DFT results

GGA-PBEsol predicts that Ta at the Zr position (12-fold site) in Zr<sub>6</sub>SiSb<sub>2</sub> (space group P31m, No. 157) (site fraction 1/18) has a mean density of states in a window of roughly ±0.4 eV centred on E<sub>F</sub> of 0.720 states/eV per atom. DFT-LDA gives a neutral C vacancy (site 1 of 2) in Al<sub>3</sub>Ti<sub>2</sub>Hf<sub>4</sub>C<sub>3</sub> (space group C2/c, No. 15) (24-atom supercell) a mean density of states in a window of roughly ±0.4 eV centred on E<sub>F</sub> of 0.483 states/eV per atom. r2SCAN-L predicts that a neutral interstitial B atom in InZnSr<sub>4</sub> (space group P4/mmm, No. 123) (24-atom supercell) has a mean density of states in a window of roughly ±0.4 eV centred on E<sub>F</sub> of 0.805 states/eV per atom. AM05 predicts that Ge at the Ga position in Ga<sub>4</sub>La<sub>3</sub>Cl (space group I4/mcm, No. 140) (site fraction 1/16) has a mean density of states in a window of roughly ±0.4 eV centred on E<sub>F</sub> of 0.421 states/eV per atom. DFT-LDA gives ScZnSn (space group Pnma) a mean density of states in a window of roughly ±0.4 eV centred on E<sub>F</sub> of 0.544 states/eV per atom. r2SCAN meta-GGA gives MoVTa<sub>4</sub>C<sub>4</sub> (space group P-1, No. 2) a mean density of states in a window of roughly ±0.4 eV centred on E<sub>F</sub> of 0.537 states/eV per atom. rev-vdW-DF2 gives Zr at the Hf position (site 1 of 2) in Hf<sub>4</sub>C<sub>2</sub>SbAs (space group P-6m2, No. 187) (site fraction 1/16) a mean density of states in a window of roughly ±0.4 eV centred on E<sub>F</sub> of 0.439 states/eV per atom. BEEF-vdW gives SrMgPdZn (space group R3m) a mean density of states in a window of roughly ±0.4 eV centred on E<sub>F</sub> of 0.502 states/eV per atom. DFT-LDA predicts that GaOs<sub>2</sub>W (space group P4/mmm, No. 123) has a mean density of states in a window of roughly ±0.4 eV centred on E<sub>F</sub> of 0.596 states/eV per atom. GGA-PBEsol predicts that Pt at the W position in tungsten diarsenide (space group C2/m, No. 12) (site fraction 1/12) has a mean density of states in a window of roughly ±0.4 eV centred on E<sub>F</sub> of 0.404 states/eV per atom. GGA-PBEsol gives Be at the Ni position in CsCl-type nickel monoaluminide (site fraction 1/16) a mean density of states in a window of roughly ±0.4 eV centred on E<sub>F</sub> of 0.398 states/eV per atom. HSE06+D3(BJ) gives a neutral Zr-on-Hf antisite defect (site 2 of 2) in ordered Hf<sub>0.6</sub>Zr<sub>0.4</sub>S<sub>1.6</sub>Te<sub>0.4</sub> (space group P-3m1, No. 164) (45-atom supercell) a mean density of states in a window of roughly ±0.4 eV centred on E<sub>F</sub> of 0.185 states/eV per atom.